Calculated properties

crystal & symmetry & theory & remark & magnetic moment per atom [μB/atom] & observed \\
\hline
Ca2ScTaO6 & P21/c & DFT-r2SCAN & - & 0.0 & - \\
MnP-type iridium monosilicide & - & DFT-r2SCAN & - & 0.0 & - \\
SrH2Cl4 & Fdd2 & r2SCAN+rVV10 & - & 0.0 & - \\
Na3Sr3GaAs4 & P63mc & DFT-r2SCAN & - & 0.0 & - \\
CsDyO2 & P63/mmc & r2SCAN+rVV10 & 4f moments left out & 0.0 & - \\
AgVO2(SeO3) & Pbcm & r2SCAN+U & - & 0.0 & - \\
InGeSe & R-3m & DFT-r2SCAN & - & 0.0 & - \\
Sc5Ru4Pb & P4/mmm & DFT-r2SCAN & - & 0.0 & - \\
CoAsP & P21/c & DFT-r2SCAN & - & 0.0 & - \\
sinoite (disilicon dinitride oxide) & - & r2SCAN+rVV10 & - & 0.0 & - \\
Sc2NiSi & P21/m & DFT-r2SCAN & - & 0.0 & - \\
SrPd2Ge2 & I4/mmm & r2SCAN+rVV10 & - & 0.0 & - \\
Na2CoSe2 & Ibam & DFT-r2SCAN & - & 0.0 & - \\
Co2GaGe & Fm-3m & DFT-r2SCAN & - & 0.4 & - \\
ScCo2B2 & I4/mmm & DFT-r2SCAN & - & 0.0 & - \\
Fe3Pt & Fm-3m & DFT-r2SCAN & - & 2.3 & Fe3Pt (Cu3Au (L1_2) type, ordered, Pm-3m): saturation moment per atom 2.2 μB (extrapolated to 0 K, magnetization) \\
Ga2VSe4 & P-3m1 & r2SCAN+rVV10 & - & 0.0 & - \\
Tl3OCl & P63/mmc & r2SCAN+rVV10 & - & 0.0 & - \\
Pb2V2O7 & P21/c & r2SCAN+U+rVV10 & - & 0.0 & - \\
Fe7Ni5 & P4/mmm & DFT-r2SCAN & - & 1.9 & - \\
Cs3IrO4 & Pnma & DFT-r2SCAN & - & 0.0 & - \\
CrMn2B4 & Immm & DFT-r2SCAN & - & 0.5 & - \\
Cu2InAlSe4 & I-4 & DFT-HSE06 & - & 0.0 & - \\
Mg2Co5GeB2 & P4/mbm & DFT-r2SCAN & the magnetic order is undecided & 0.0 & - \\